First-principles data

| formula | space group | theory | energy relative to the P21/m structure [meV/atom] |
|---|---|---|---|
| NbW | Pm$\bar{3}$m, #221 | PET-OMAD-S (machine-learned potential) | 4.43 |
| MoO$_3$ | Cmcm, #63 | rev-vdW-DF2 | 17.29 |